{"compound": "substitutional Si on Ni sites at the Σ3 (112)[1-10] STGB in CsCl-structured NiAl", "system": "4.98 solute atoms per nm²", "method": "r²SCAN", "remark": "the solute changed the boundary's structure", "shortest silicon-nickel distance [angstrom]": 2.27, "shortest silicon-aluminum distance [angstrom]": 2.47, "Bader charge of the Si solute [e]": -1.39, "normal expansion relative to the clean grain boundary [angstrom]": 0.22}